First-principles data

Calculations on KGaH2 in Cmcm, #63 with SG4 yield a shear modulus (Hill average) of 12.05 GPa, a Young's modulus (Hill average) of 30.06 GPa, a Poisson's ratio (Hill average) of 0.247, a longitudinal speed of sound in a polycrystal of 3.723 km/s, a transverse speed of sound in a polycrystal of 2.157 km/s and an elastic Debye temperature of 273.1 K.